Measurements on CdO (Fm-3m) find a formation enthalpy of -259.4 kJ/mol (298 K). When zinc blende CdO is calculated with DFT-r2SCAN, the energy of formation is -1.16 eV per atom.
When Cu2SiO3 in Imm2, no. 44 is calculated with DFT-r2SCAN, the energy of formation is -1.54 eV per atom.
In the lab, As2S5 (amorphous) shows a formation enthalpy of -34.76 kcal/mol (298 K). We ran r2SCAN+rVV10 on As2S5 in Fdd2 and found that its energy of formation is -0.06 eV per atom.
We ran r2SCAN+U on Sr4Fe6O13 in Iba2, no. 45 and found that its energy of formation is -2.23 eV per atom.
We ran r2SCAN+rVV10 on C4H12BKO12Sr in P1, no. 1 and found that its energy of formation is -1.37 eV per atom.
We ran DFT-r2SCAN on Ba3Cu3Sc4O12 in I4/mcm, no. 140 and found that its energy of formation is -2.79 eV per atom.
We ran DFT-r2SCAN on CuIn3P2S2 in P-4m2, no. 115 and found that its energy of formation is -0.49 eV per atom.
We ran DFT-r2SCAN on YbRu2Si2 in I4/mmm, no. 139 and found that its energy of formation is -0.86 eV per atom.
We ran r2SCAN+rVV10 on KLaGeS4 in P21 and found that its energy of formation is -1.53 eV per atom.
We ran r2SCAN+U on FeSnRuO6 in P42nm, no. 102 and found that its energy of formation is -1.55 eV per atom.
When half-Heusler ZrIrAs in F-43m, no. 216 is calculated with DFT-r2SCAN, the energy of formation is -1.06 eV per atom.
We ran DFT-r2SCAN on ScVO4 in Cmcm and found that its energy of formation is -3.12 eV per atom.
When LaCrSbO6 in Cc, no. 9 is calculated with r2SCAN+U, the energy of formation is -2.47 eV per atom.
When CaPb5Br12 in C2/m, no. 12 is calculated with r2SCAN+rVV10, the energy of formation is -1.23 eV per atom.
We ran DFT-r2SCAN on Mg3ZnO4 in Pm-3m, no. 221 and found that its energy of formation is -2.62 eV per atom.
We ran DFT-r2SCAN on Na2CdCl4 in Pbam, no. 55 and found that its energy of formation is -1.79 eV per atom.